DFT results

vdW-DF3-opt1 gives monoclinic Cs₃PSeS₂ (Cc) (remark: doubtful: it includes the strain energy of another functional's geometry) a total energy minus that of the Cm configuration in which 67% of pairs are unlike of -0.593 meV atom⁻¹.
r²SCAN gives Li2HgSiS3Se (P1) a total energy minus that of the Cm configuration in which 67% of pairs are unlike of 3.808 meV atom⁻¹.
HSE gives Ag2ZnSiSSe3 (P1) a total energy minus that of the Cm configuration in which 67% of pairs are unlike of -33.40 meV atom⁻¹.
HSE gives triclinic Mg₂AgGaTe₃Se (P1) a total energy minus that of the Cm configuration in which 67% of pairs are unlike of 9.512 meV atom⁻¹.